Calculated properties

crystal, case, theory, remark, reaction energy (electronic) [eV], "thermodynamic driving force as ΔG of reaction at 200 °C, each gas at 1 bar [eV]", "thermodynamic driving force as ΔG of reaction at 300 °C, each gas at 1 bar [eV]", "thermodynamic driving force as ΔG of reaction at 400 °C, each gas at 1 bar [eV]"
reaction 2 WOF4(g) + 3/4 Si2H6(g) → W(s) + WO2F2(g) + 3/2 SiF4(g) + 9/4 H2(g), -, rev-vdW-DF2, "this method missed its lab check, putting depositions too far uphill", -4.42, -5.43, -5.62, -5.82
reaction Cu(acac)2(g) + SiH4(g) → Cu(s) + SiH3OC(CH3)(CHC(CH3)(O))(g) + CH3CHCH2(g) + 1/2 C2H4(g) + CO2(g), acac: acetylacetonate, optB88-vdW//rev-vdW-DF2, "this method missed its lab check, putting depositions too far uphill", -0.69, -1.88, -2.13, -2.37
reaction PtF6(g) + 1/2 B2H6(g) → Pt(s) + BF3(g) + 3 HF(g), -, r2SCAN+rVV10//rev-vdW-DF2, "this method missed its lab check, putting depositions too far uphill", -12.00, -13.56, -13.89, -14.22
the reaction Ni(dmap)2(g) + 2 Al(CH3)3(g) → Ni(s) + 2 Al(dmap)(CH3)2(g) + C2H2(g) + 2 H2(g), dmap: 1-dimethylamino-2-propoxide, RPBE//rev-vdW-DF2, "this method missed its lab check, putting depositions too far uphill", -0.64, -1.95, -2.16, -2.37
reaction MoH2Cp2(g) + 7/2 N2H4(g) → MoN(s) + 2 C2H2(g) + 6 HCN(g) + 8 H2(g), -, r2SCAN+rVV10//rev-vdW-DF2, "this method missed its lab check, putting depositions too far uphill", 10.81, 0.79, -0.84, -2.51
reaction MoCl4(g) + 2 SiH3Cl(g) → MoSi2(s) + 6 HCl(g), -, rev-vdW-DF2, "this method missed its lab check, putting depositions too far uphill", 0.17, -1.42, -1.73, -2.05
reaction 3 Al(CH3CH(CH2)CH3)3(g) + 2 NiCp(NO)(g) → Ni2Al3(s) + 2 CpH(g) + 9 CH3C(CH2)CH3(g) + 7/2 H2(g) + 2 NO(g), -, rev-vdW-DF2, "this method missed its lab check, putting depositions too far uphill", 5.15, -4.29, -5.99, -7.70
the reaction MoCp(CO)2(NO)(g) + 3/2 HCHO(g) → Mo(s) + 3/2 C2H2(g) + HCN(g) + 9/2 CO(g) + 2 H2(g), -, r2SCAN+rVV10//rev-vdW-DF2, "this method missed its lab check, putting depositions too far uphill", 7.41, 2.13, 1.18, 0.23
the reaction TiI4(g) + Si3H8(g) → TiSi2(s) + SiI4(g) + 4 H2(g), -, optB88-vdW//rev-vdW-DF2, "this method missed its lab check, putting depositions too far uphill", 0.12, -1.27, -1.52, -1.78
reaction Co(acac)2(g) + (CH3)3CNH2(g) → Co(s) + 2 OCHCHCO(g) + CHCNH2(g) + 3 C2H6(g), acac: acetylacetonate, optB88-vdW//rev-vdW-DF2, "this method missed its lab check, putting depositions too far uphill", 5.30, 1.60, 0.91, 0.23
reaction Rh(acac)(cod)(g) + 3/4 (CH3)3CNH2(g) → Rh(s) + 15/4 CH3CHCH2(g) + 2 CH2CO(g) + 3/4 HCN(g), "acac: acetylacetonate, cod: 1,5-cyclooctadiene", r2SCAN+rVV10//rev-vdW-DF2, "this method missed its lab check, putting depositions too far uphill", 5.79, 0.90, -0.01, -0.91
reaction Ni(EtCp)2(g) + 2/3 Si3H8(g) → NiSi2(s) + 2 cyclo[C(CHCH3)CHCHCHCH](g) + 11/3 H2(g), -, RPBE//rev-vdW-DF2, "this method missed its lab check, putting depositions too far uphill", -0.03, -2.70, -3.16, -3.64
reaction 5 MoH2Cp2(g) + 9 SiH2Cl2(g) → Mo5Si3(s) + 10 CpH(g) + 6 SiHCl3(g) + 6 H2(g), -, optB88-vdW//rev-vdW-DF2, "this method missed its lab check, putting depositions too far uphill", -2.33, -7.54, -8.65, -9.74
"formation of solid ZrSi₂ from ZrF₄(g), 2 Si₂Cl₆(g) and 6 H₂(g) with release of 2 SiF₂(g) and 12 HCl(g)", -, r2SCAN+rVV10//rev-vdW-DF2, "this method missed its lab check, putting depositions too far uphill", 12.31, 8.49, 7.72, 6.96
"reaction TaF₅(g) + 13/4 SiH₂Cl₂(g) → TaSi₂(s) + 5/4 SiF₄(g) + 13/2 HCl(g), per TaF₅ consumed", -, optB88-vdW//rev-vdW-DF2, "this method missed its lab check, putting depositions too far uphill", 2.99, 1.14, 0.77, 0.40
"conversion of 5 gaseous Ti(N(CH₃)₂)4 and 6 gaseous SiH₃Cl into solid Ti₅Si₃, 3 gaseous SiH₂Cl₂, 20 gaseous CH₃NCH₂ and 16 gaseous H₂", -, optB88-vdW//rev-vdW-DF2, "this method missed its lab check, putting depositions too far uphill", 27.18, 5.46, 1.67, -2.15
reaction 2 MoOCl4(g) + 4 NH3(g) → Mo2N(s) + 3/2 N2(g) + 8 HCl(g) + 2 H2O(g), -, rev-vdW-DF2, "this method missed its lab check, putting depositions too far uphill", 3.83, -0.50, -1.23, -1.96
reaction 4 TiCpCl3(g) + 30 H2(g) → Ti(s) + 3 TiCl4(g) + 20 CH4(g), -, rev-vdW-DF2, "this method missed its lab check, putting depositions too far uphill", -18.97, -9.32, -8.24, -7.05
the reaction 2 Co(iPr-amd)2(g) + 11 Al(CH3)3(g) + 19/2 H2(g) → Co2Al9(s) + 2 AlH2(iPr-amd)(g) + 6 CH3CHCH2(g) + 4 HCN(g) + 27 CH4(g), "iPr-amd: N,N'-diisopropylacetamidinate", RPBE//rev-vdW-DF2, "this method missed its lab check, putting depositions too far uphill", -16.55, -24.47, -26.24, -27.91
the reaction Ni(iPr-dad)2(g) + Al(CH3)3(g) + 3/2 H2(g) → NiAl(s) + 2 iPr-dad(g) + 3 CH4(g), "iPr-dad: 1,4-diisopropyl-1,4-diazabutadiene", optB88-vdW//rev-vdW-DF2, "this method missed its lab check, putting depositions too far uphill", -2.18, -3.07, -3.29, -3.50
the reaction Ir(cod)Cp(g) + 23/5 N2H4(g) → Ir(s) + 46/5 HCN(g) + 11/2 H2(g) + 19/5 CH4(g), "cod: 1,5-cyclooctadiene", RPBE//rev-vdW-DF2, "this method missed its lab check, putting depositions too far uphill", 4.00, -7.48, -9.42, -11.37
the reaction 5/2 W(s) + CH3CH2I(g) → 1/2 WI2(s) + 2 WC(s) + 5/2 H2(g), -, r2SCAN+rVV10//rev-vdW-DF2, not checked against measurements, -0.57, -1.60, -1.71, -1.83
the reaction Co(iPr-dad)2(g) + Si2H6(g) → CoSi2(s) + 2 iPr-dad(g) + 3 H2(g), "iPr-dad: 1,4-diisopropyl-1,4-diazabutadiene", r2SCAN+rVV10//rev-vdW-DF2, "this method missed its lab check, putting depositions too far uphill", -0.80, -2.80, -3.18, -3.56